DFT results

a-GaZnO (Ga:Zn = 1:2), Ga atom (neighbours O at 1.80, 1.84 and 1.85 Å; H at 1.68 Å; nearest metal Zn at 2.93 Å; 1.68 Å from the defect) at an O vacancy holding one H (charge +1; as H on metal; the missing O was bonded to 1 Ga and 2 Zn; nearest metals Ga at 1.8 Å, Zn at 1.9 Å, Zn at 2.6 Å, Zn at 3.4 Å and Ga at 3.4 Å)
functional: LAK on r²SCAN geometries
remark: such values missed their lab check; a learned potential made the glass
gallium-71 quadrupolar coupling C_Q: -9.7 MHz
EFG tensor asymmetry: 0.63

interstitially incorporated Rh in amorphous AlN, ensemble mean over amorphous models, lowest-energy site in each
functional: r²SCAN+rVV10 on r²SCAN geometries
remark: not checked against measurements; a learned potential made the glass
(+/0) defect level above the top of the valence band: 1.02 eV
(0/-) defect level above the top of the valence band: 1.28 eV